[HSE06 ΔSCF] amorphous Al2O3/amorphous SiO2 heterostructure, O atom (bonded to 3 Al at 1.78 to 1.92 Å; 2.7 Å from the defect's centre; 0.5 Å into the amorphous Al2O3 from the interface) at interstitial O (charge -2; 0.4 Å into the amorphous SiO2 from the interface) in a stack (remark: atoms' shifts narrowly missed their lab check; one small model of the interface; includes a wider rearrangement of the stack; atoms move off their sites; a lower structure may be missing): O 1s BE shift (reference: mean peak position inside the amorphous Al2O3, defect absent) = -2.23 eV
[r2SCAN ΔSCF] monoclinic zirconium(IV) oxide (P21/c, monoclinic), gold substitutional on zirconium (Au_Zr), charge -3, atom: O with 3 Zr at 2.05 to 2.16 Å, 2.4 Å from the defect (remark: such values missed their lab check): O 1s BE shift referenced to the same crystallographic site in the pristine host = -1.20 eV, O 1s core-level binding energy shift relative to the average over O sites in the perfect crystal = -0.97 eV, O 1s BE shift due to initial-state effects, relative to the same lattice site in the pristine bulk = -1.14 eV, screening contribution to the O 1s binding-energy shift with respect to the corresponding site in the pristine crystal = -0.06 eV
[HSE06 ΔSCF on r2SCAN geometries] amorphous indium-gallium oxide (1:5 In:Ga), O atom (of those within 4 Å) whose 1s level changes most at an O vacancy holding two H (charge 0) (remark: not checked against measurements; a learned potential made the glass; some sites include a lasting rearrangement of the glass): average O 1s chemical shift from the mean oxygen binding energy in the defect-free film (8 sites) = -0.24 eV, lowest of 8 site-resolved oxygen 1s binding-energy shifts, with the oxygen mean in the defect-free film taken as zero = -0.71 eV, shift in O 1s core-electron binding energy (ΔCEBE) from the O average of the film without defects, maximum of 8 sites = 0.57 eV, O 1s binding energy shift scatter (1σ, 8 sites) = 0.45 eV
[r2SCAN ΔSCF on r2SCAN+rVV10 geometries] amorphous HfO2 with 6.7 OH per nm², O atom (in C4H13HfN2O; bonded to H and Hf; accepting 2 H bonds from O) of the adsorbed product of the step O-Hf(NMe2)3* + H2O → O-Hf(NMe2)2(OH)* + HNMe2 (earlier: Hf(NMe2)4 binds at O-H and loses NMe2 as HNMe2), coverage 0.84 per nm² (remark: not checked against measurements; one small patch, and a learned potential made the glass; the product may have lower forms): ΔEB(O 1s) relative to O bound to 2 H in H2O(g) = -3.86 eV, initial-state contribution to the O 1s core-level shift relative to O bonded to 2 H in gas-phase H2O = -0.75 eV, final-state contribution to the O 1s core-level shift relative to O bonded to 2 H in gas-phase H2O = -3.11 eV